First-principles data

Calculations on amorphous La–Ti–Hf–O (14.7 at.% La, 11.4 at.% Ti, 9.7 at.% Hf and 64.2 at.% O) with r2SCAN (remark: a learned potential made the glass) yield a static dielectric constant of 22.7.
With r2SCAN with HSE06's shift, we obtain for amorphous GeAsSe (atomic ratio Ge:As:Se = 13:31:56) (remark: a learned potential made the glass; this method failed a lab check: Tauc gap, between like materials) a calculated Tauc gap of 1.53 eV.
With r2SCAN with HSE06's shift, we obtain for amorphous Ta51Ti40Si9 oxide (remark: a learned potential made the glass) a calculated Tauc gap of 4.40 eV and a refractive index at 633 nm of 2.108.
With r2SCAN with HSE06's shift, we obtain for amorphous Si–Ca–O–N (28.9 at.% Si, 14.9 at.% Ca, 23 at.% O and 33.1 at.% N) (remark: a learned potential made the glass) a calculated Tauc gap of 4.77 eV and a refractive index at 633 nm of 1.878.
Calculations on amorphous Ti–Ge–Ta–O (24 at.% Ti, 5.9 at.% Ge, 3 at.% Ta and 67.2 at.% O) with r2SCAN (remark: a learned potential made the glass) yield a static dielectric constant of 23.0.
With r2SCAN+rVV10, we obtain for amorphous Ta–La–O (18.3 at.% Ta, 14.4 at.% La and 67.3 at.% O) (remark: a learned potential made the glass) a density of 7.263 g/cm³, a Young's modulus of 81.4 GPa, a mean coordination of the cations of 6.52, a mean bond length of 2.244 Å and a formation energy of -3.40 eV/atom.
With r2SCAN, we obtain for amorphous FeBP (atomic ratio Fe:B:P = 67:26:7) (remark: a learned potential made the glass) a density of 6.999 g/cm³ and a formation energy of -0.0566 eV/atom.
Calculations on amorphous Zr64Hf36 oxynitride with 34% N with r2SCAN with HSE06's shift (remark: a learned potential made the glass) yield a calculated Tauc gap of 3.41 eV and a refractive index at 633 nm of 2.438.
Calculations on amorphous In57Zn35Sn8 oxide with r2SCAN (remark: a learned potential made the glass) yield a static dielectric constant of 14.5.
Calculations on amorphous Sn–Ga–W–O (17.2 at.% Sn, 10.3 at.% Ga, 5.6 at.% W and 66.8 at.% O) with r2SCAN+rVV10 (remark: a learned potential made the glass) yield a density of 6.358 g/cm³, a Young's modulus of 118 GPa, a mean coordination of the cations of 5.44, a mean bond length of 1.987 Å and a formation energy of -1.91 eV/atom.
Calculations on amorphous Si–Al–Y–O–N (20.6 at.% Si, 13.6 at.% Al, 4.7 at.% Y, 45.8 at.% O and 15.3 at.% N) with r2SCAN+rVV10 (remark: a learned potential made the glass) yield a density of 3.180 g/cm³, a Young's modulus of 132 GPa, a mean coordination of the cations of 4.38, a mean bond length of 1.846 Å and a formation energy of -2.64 eV/atom.
Calculations on amorphous Sn–Zr–Si–O (20.3 at.% Sn, 8 at.% Zr, 5 at.% Si and 66.7 at.% O) with r2SCAN with HSE06's shift (remark: a learned potential made the glass) yield a calculated Tauc gap of 3.29 eV and a refractive index at 633 nm of 1.992.
Calculations on amorphous SiC:H (27 at.% Si, 29 at.% C and 44 at.% H, mass density 2.104 g cm⁻³) with r2SCAN (remark: a learned potential made the glass) yield a static dielectric constant of 6.52.
Calculations on amorphous GeTeSe (atomic ratio Ge:Te:Se = 34:49:17) with r2SCAN (remark: a learned potential made the glass) yield a static dielectric constant of 20.6.
Calculations on amorphous Hf–Ta–Al–O (19.5 at.% Hf, 10.5 at.% Ta, 1.9 at.% Al and 68.1 at.% O) with r2SCAN (remark: a learned potential made the glass) yield a static dielectric constant of 17.6.
With r2SCAN with HSE06's shift, we obtain for amorphous Al–Zr–Hf–O (26 at.% Al, 6.4 at.% Zr, 5.3 at.% Hf and 62.3 at.% O) (remark: a learned potential made the glass) a calculated Tauc gap of 5.60 eV and a refractive index at 633 nm of 1.849.
With r2SCAN+rVV10, we obtain for amorphous Hf–Al–O–N (28.9 at.% Hf, 5.9 at.% Al, 61.9 at.% O and 3.3 at.% N) (remark: a learned potential made the glass) a density of 8.797 g/cm³, a Young's modulus of 164 GPa, a mean coordination of the cations of 6.13, a mean bond length of 2.076 Å and a formation energy of -3.54 eV/atom.
With a learned potential, we obtain for amorphous GeAsSbSe (atomic ratio Ge:As:Sb:Se = 11.5:24:10:54.5) a density of 4.432 g/cm³, a number density of 32.73 atoms/nm³ and a mean coordination of 2.607.
With r2SCAN, we obtain for amorphous Hf–Nb–Y–Si–O (12 at.% Hf, 9.7 at.% Nb, 9.7 at.% Y, 2 at.% Si and 66.7 at.% O) (remark: a learned potential made the glass) a static dielectric constant of 19.7.
With r2SCAN with HSE06's shift, we obtain for amorphous In–Zn–W–O (23.3 at.% In, 14.3 at.% Zn, 3.3 at.% W and 59.1 at.% O) (remark: a learned potential made the glass) a refractive index at 633 nm of 2.125.
With r2SCAN+rVV10, we obtain for amorphous Si–Zr–O–N (33.9 at.% Si, 3.8 at.% Zr, 36.1 at.% O and 26.2 at.% N) (remark: a learned potential made the glass) a density of 3.028 g/cm³, a Young's modulus of 147 GPa, a mean coordination of the cations of 4.17, a mean bond length of 1.743 Å and a formation energy of -2.14 eV/atom.
With r2SCAN with HSE06's shift, we obtain for amorphous Si–Ca–O–N (26.7 at.% Si, 13.8 at.% Ca, 44 at.% O and 15.5 at.% N) (remark: a learned potential made the glass) a calculated Tauc gap of 5.57 eV and a refractive index at 633 nm of 1.726.
Calculations on amorphous Hf68Ba32 oxynitride with 50% N with r2SCAN+rVV10 (remark: a learned potential made the glass) yield a density of 8.012 g/cm³, a Young's modulus of 89.5 GPa, a mean coordination of the cations of 5.70, a mean bond length of 2.367 Å and a formation energy of -2.52 eV/atom.
With r2SCAN with HSE06's shift, we obtain for amorphous Ga40In31Zr29 oxide (remark: a learned potential made the glass) a refractive index at 633 nm of 2.032.